First-principles data

r2SCAN+rVV10 predicts that V in place of Nb at the 180° domain wall on (11-20) in R3c LiNbO3 (the Y wall, charge 0, defect at (0.5, 0.5, 0.5) of the non-polar parent's rhombohedral cell, one defect per 82 Å² of wall) has a d_min(V) at the lowest-energy domain-wall site of 1.72 Å, a Bader atomic charge of V in the minimum-energy configuration at the domain wall of 2.35 e, a distance from V to its nearest bonded neighbor in the preferred domain of 1.72 Å and a Bader charge of V in its preferred domain of 2.35 e.